First-principles data

With r2SCAN+rVV10, we obtain for the (10$\bar{1}$) face of InRbAs$_4$ (No. 5) a surface energy of 0.5 J/m².